Computed values

As measured, Ga0.6Al0.4As (alloy, F-43m) has a band gap of 1.92 eV (film, 296 K, band-edge photoluminescence peak energy, composition by AES). We ran RS-DDH on monoclinic ordered Ga0.6Al0.4As (space group #8) and found that its theoretical largest eigenvalue gap in the neighborhood of the Fermi level is 1.430 eV and its theoretical HOMO-LUMO gap is 1.430 eV.

We ran PBEsol on the (010) surface of BaZn2Sb2 (space group Pnma) (6.7 Å film) and found that its IP is 4.0 eV.

We ran r²SCAN+rVV10 on a neutral C self-interstitial in trigonal Nb2CSe2 (space group #164) (35-atom host supercell) and found that its largest displacement of a host atom is 0.653 angstrom.

When hexagonal CaAuAs(11-20) surface (space group #187) (thickness t = 10.8 Å) is calculated with r²SCAN+rVV10+SOC, the density of states within about 0.2 eV of the Fermi energy is 0.248 states/eV per atom.

When a neutral Ge-on-In antisite (5-fold site) in In3GeO6 (space group Cmc21) (40-atom cell, from the pure elements) is calculated with MACE-MPA-0 (machine-learned potential), the formation energy E_f is 0.2 eV.

We ran EAM (force field) on the (11-20) surface of TaCu2 (space group P6/mmm) (10.5 Å film) and found that its γ_surf is 1.7 J/m2.

We ran r2SCAN on tetragonal LaNb2Al4(100) surface (space group #139) (thickness t = 7.0 Å) and found that its WF is 4.3 eV.

When tetragonal MnPt4Ni5(110) surface (space group #83) (thickness t = 8.4 Å) is calculated with r2SCAN (remark: doubtful: the result may have an error that comes from the set-up or the analysis), the max. atomic spin moment ms is 3.877 μB.

We ran OFR2 on a neutral Ta vacancy defect (site 1 of 2) in rhombohedral HfTa4VC4 (space group #166) (40 atoms per supercell, pure elements as reference) (remark: doubtful: it includes the strain energy of another functional's geometry) and found that its formation energy E_f is 5.5 eV.

We ran PBEsol on monoclinic Sc6S5(110) surface (space group #12) (thickness t = 15.5 Å) and found that its γ_surf is 1.3 J/m2.

We ran optB88-vdW on neutral H at an interstitial site in tetragonal Ta4Ru5Zn (space group #123) (40-atom host supercell) and found that its density of states within about 0.4 eV of the Fermi energy is 0.791 states/eV per atom.

When a Si dopant on an As site (site 1 of 2) in rhombohedral Ga5N2As2Sb (space group #160) (substitution level 1/8) is calculated with HSE06 (remark: doubtful), the net spin magnetisation per cell is 0.000 μB and the max. atomic spin moment ms is 0.000 μB.